Ra2IBr7 in P1 was studied in MS2 (remark: doubtful: it includes the strain energy of another functional's geometry), where its mixing energy relative to RaI4 and RaBr4 in the P-1 structure equals -33.32 meV per atom.
RaI3Br in P1 was studied in HSE06 (remark: doubtful: it includes the strain energy of another functional's geometry), where its mixing energy relative to RaI4 and RaBr4 in the P-1 structure equals -26.86 meV per atom.